Simulation summary

Compound, Symmetry, System, Theory, Remark, Result
beta-Ga₂O₃, "C2/m, no. 12", "C on the O site (C_O), threefold (two tetrahedral Ga neighbors) O site, charge +4, C relaxed off the site, like an interstitial beside a vacancy, no free-carrier scattering, 1e20 defects/cm³", r2SCAN + T-matrix and Boltzmann transport, "this method missed its lab check on dopants that give free carriers; the defect's scattering is probably a little low; the longest shear waves are probably too slow; rough, as a distortion around the defect is nearly unstable", mean phonon-defect scattering rate at 1 THz (force-constant perturbation only) 12 ns⁻¹
wurtzite AlN, P63mc, "As on Al's site, charge +2, no free-carrier scattering, 1e20 defects/cm³", HSE06 (partly with r2SCAN force constants) + T-matrix and Boltzmann transport, the same calculation in r2SCAN missed its lab check on dopants that give free carriers; the defect's scattering is probably a little low, mean phonon-defect scattering rate at 2 THz (force-constant perturbation only) 0.046 ns⁻¹; mean phonon-defect scattering rate at 3 THz (force-constant perturbation only) 0.29 ns⁻¹; mean phonon-defect scattering rate at 4 THz (force-constant perturbation only) 1.0 ns⁻¹; mean phonon-defect scattering rate at 6 THz (force-constant perturbation only) 6.8 ns⁻¹; mean phonon-defect scattering rate at 8 THz (force-constant perturbation only) 35 ns⁻¹; mean phonon-defect scattering rate at 12 THz (force-constant perturbation only) 42 ns⁻¹
4H-SiC, "P6₃mc, no. 186", "Pt on the Si site (Pt_Si), 4H polytype, hexagonal (h) Si site, charge -1, 3 unpaired electrons, no free-carrier scattering, 1e20 defects/cm³", HSE06 (partly with r2SCAN force constants) + T-matrix and Boltzmann transport, "the same calculation in r2SCAN missed its lab check on dopants that give free carriers; the defect's scattering is probably a little low; leaves out scattering by the defect's spin or reorientation; from a small supercell, whose images affect the defect strongly", mean phonon-defect scattering rate at 2 THz (force-constant perturbation only) 0.078 ns⁻¹; mean phonon-defect scattering rate at 3 THz (force-constant perturbation only) 0.44 ns⁻¹; mean phonon-defect scattering rate at 4 THz (force-constant perturbation only) 1.7 ns⁻¹; mean phonon-defect scattering rate at 6 THz (force-constant perturbation only) 26 ns⁻¹; mean phonon-defect scattering rate at 8 THz (force-constant perturbation only) 140 ns⁻¹; mean phonon-defect scattering rate at 12 THz (force-constant perturbation only) 90 ns⁻¹
c-BN, -, "S on the N site (S_N), charge +1, no free-carrier scattering, 1e20 defects/cm³", PBEsol (partly with r2SCAN force constants) + T-matrix and Boltzmann transport, the same calculation in r2SCAN missed its lab check on dopants that give free carriers; the defect's scattering is probably a little low, mean phonon-defect scattering rate at 3 THz (force-constant perturbation only) 0.014 ns⁻¹; mean phonon-defect scattering rate at 4 THz (force-constant perturbation only) 0.048 ns⁻¹; mean phonon-defect scattering rate at 6 THz (force-constant perturbation only) 0.29 ns⁻¹; mean phonon-defect scattering rate at 8 THz (force-constant perturbation only) 1.1 ns⁻¹; mean phonon-defect scattering rate at 12 THz (force-constant perturbation only) 7.1 ns⁻¹; mean phonon-defect scattering rate at 16 THz (force-constant perturbation only) 36 ns⁻¹
C, Fd-3m, "Ni on C's site, charge +1, 1 unpaired electron, no free-carrier scattering, 1e20 defects/cm³", HSE06 (partly with r2SCAN force constants) + T-matrix and Boltzmann transport, "the same calculation in r2SCAN missed its lab check on dopants that give free carriers; leaves out scattering by the defect's spin or reorientation; rough, as its spin state depends on the k-points; rough, as a distortion around the defect is nearly unstable", mean phonon-defect scattering rate at 4 THz (force-constant perturbation only) 1000 ns⁻¹; mean phonon-defect scattering rate at 6 THz (force-constant perturbation only) 120 ns⁻¹; mean phonon-defect scattering rate at 8 THz (force-constant perturbation only) 73 ns⁻¹; mean phonon-defect scattering rate at 12 THz (force-constant perturbation only) 82 ns⁻¹; mean phonon-defect scattering rate at 16 THz (force-constant perturbation only) 160 ns⁻¹; mean phonon-defect scattering rate at 24 THz (force-constant perturbation only) 110 ns⁻¹
tetragonal rutile SnO2, -, "erbium on the tin site, 1E20 defects/cc, defect charge -1, free-carrier scattering off", r2SCAN + T-matrix and Boltzmann transport, this method missed its lab check on dopants that give free carriers; the defect's scattering is probably a little low, mean phonon-defect scattering rate at 1.5 THz (force-constant perturbation only) 0.50 ns⁻¹; mean phonon-defect scattering rate at 2 THz (force-constant perturbation only) 7.3 ns⁻¹; mean phonon-defect scattering rate at 3 THz (force-constant perturbation only) 37 ns⁻¹; mean phonon-defect scattering rate at 4 THz (force-constant perturbation only) 33 ns⁻¹; mean phonon-defect scattering rate at 6 THz (force-constant perturbation only) 45 ns⁻¹; mean phonon-defect scattering rate at 8 THz (force-constant perturbation only) 53 ns⁻¹
wurtzite GaN, P63mc, "Hf on Ga's site, charge +1, no free-carrier scattering, 1e20 defects/cm³", HSE06 (partly with r2SCAN force constants) + T-matrix and Boltzmann transport, "the same calculation in r2SCAN missed its lab check on dopants that give free carriers; the defect's scattering is probably a little low; from a small supercell, whose images affect the defect strongly", mean phonon-defect scattering rate at 1 THz (force-constant perturbation only) 0.067 ns⁻¹; mean phonon-defect scattering rate at 1.5 THz (force-constant perturbation only) 0.34 ns⁻¹; mean phonon-defect scattering rate at 2 THz (force-constant perturbation only) 1.1 ns⁻¹; mean phonon-defect scattering rate at 3 THz (force-constant perturbation only) 6.5 ns⁻¹; mean phonon-defect scattering rate at 4 THz (force-constant perturbation only) 28 ns⁻¹; mean phonon-defect scattering rate at 6 THz (force-constant perturbation only) 13 ns⁻¹
ZB InAs, -, "Zn on the In site (Zn_In), charge -1, no free-carrier scattering, 1e20 defects/cm³", HSE06 (partly with r2SCAN force constants) + T-matrix and Boltzmann transport, the same calculation in r2SCAN missed its lab check on dopants that give free carriers; the defect's scattering is probably a little low; the change in the bonds probably reaches beyond the atoms calculated, mean phonon-defect scattering rate at 0.5 THz (force-constant perturbation only) 0.0070 ns⁻¹; mean phonon-defect scattering rate at 1 THz (force-constant perturbation only) 0.20 ns⁻¹; mean phonon-defect scattering rate at 1.5 THz (force-constant perturbation only) 2.0 ns⁻¹; mean phonon-defect scattering rate at 2 THz (force-constant perturbation only) 6.8 ns⁻¹
zinc-blende GaP, F-43m, "Cl on P's site, charge +2, no free-carrier scattering, 1e20 defects/cm³", PBEsol (partly with r2SCAN force constants) + T-matrix and Boltzmann transport, the same calculation in r2SCAN missed its lab check on dopants that give free carriers; the defect's scattering is probably a little low, mean phonon-defect scattering rate at 0.5 THz (force-constant perturbation only) 0.031 ns⁻¹; mean phonon-defect scattering rate at 1 THz (force-constant perturbation only) 0.63 ns⁻¹; mean phonon-defect scattering rate at 1.5 THz (force-constant perturbation only) 5.6 ns⁻¹; mean phonon-defect scattering rate at 2 THz (force-constant perturbation only) 54 ns⁻¹; mean phonon-defect scattering rate at 3 THz (force-constant perturbation only) 52 ns⁻¹
zinc-blende InP, F-43m, "W on In's site, charge +1, 2 unpaired electrons, no free-carrier scattering, 1e20 defects/cm³", HSE06 (partly with r2SCAN force constants) + T-matrix and Boltzmann transport, the same calculation in r2SCAN missed its lab check on dopants that give free carriers; the defect's scattering is probably a little low; leaves out scattering by the defect's spin or reorientation, mean phonon-defect scattering rate at 0.5 THz (force-constant perturbation only) 0.0076 ns⁻¹; mean phonon-defect scattering rate at 1 THz (force-constant perturbation only) 0.29 ns⁻¹; mean phonon-defect scattering rate at 1.5 THz (force-constant perturbation only) 4.1 ns⁻¹; mean phonon-defect scattering rate at 2 THz (force-constant perturbation only) 24 ns⁻¹; mean phonon-defect scattering rate at 3 THz (force-constant perturbation only) 39 ns⁻¹
beta-Si₃N₄, "P6₃/m, no. 176", "Ga on the Si site (Ga_Si), charge -1, no free-carrier scattering, 1e20 defects/cm³", PBEsol (partly with r2SCAN force constants) + T-matrix and Boltzmann transport, the same calculation in r2SCAN missed its lab check on dopants that give free carriers; the defect's scattering is probably a little low; this method makes the pure crystal's conductivity far too high, mean phonon-defect scattering rate at 2 THz (force-constant perturbation only) 0.26 ns⁻¹; mean phonon-defect scattering rate at 3 THz (force-constant perturbation only) 2.8 ns⁻¹; mean phonon-defect scattering rate at 4 THz (force-constant perturbation only) 4.3 ns⁻¹; mean phonon-defect scattering rate at 6 THz (force-constant perturbation only) 36 ns⁻¹; mean phonon-defect scattering rate at 8 THz (force-constant perturbation only) 81 ns⁻¹; mean phonon-defect scattering rate at 12 THz (force-constant perturbation only) 67 ns⁻¹
cubic BAs, F-43m, "H on As's site, neutral, H relaxed off the site, 1e20 defects/cm³", PBEsol (partly with r2SCAN force constants) + T-matrix and Boltzmann transport, "the same calculation in r2SCAN missed its lab check; from a small supercell, whose images affect the defect strongly", mean phonon-defect scattering rate at 1.5 THz (force-constant perturbation only) 2.2 ns⁻¹; mean phonon-defect scattering rate at 2 THz (force-constant perturbation only) 130 ns⁻¹; mean phonon-defect scattering rate at 3 THz (force-constant perturbation only) 42 ns⁻¹; mean phonon-defect scattering rate at 4 THz (force-constant perturbation only) 100 ns⁻¹; mean phonon-defect scattering rate at 6 THz (force-constant perturbation only) 85 ns⁻¹; mean phonon-defect scattering rate at 8 THz (force-constant perturbation only) 71 ns⁻¹